Calculated properties

triclinic Na2Ni(SeO4)2·2H2O [No. 2] | r2SCAN+U | phonon free energy at 50 K 122 meV per atom | phonon free energy at 100 K 120 meV per atom | phonon free energy at 200 K 112 meV per atom | phonon free energy at 298 K 96 meV per atom | phonon free energy at 600 K 20 meV per atom | phonon free energy at 1000 K -131 meV per atom
CaCu3Fe2Sb2O12 [Pn-3] | r2SCAN+U | phonon free energy at 50 K 67 meV per atom | phonon free energy at 100 K 65 meV per atom | phonon free energy at 200 K 58 meV per atom | phonon free energy at 298 K 42 meV per atom | phonon free energy at 600 K -41 meV per atom | phonon free energy at 1000 K -206 meV per atom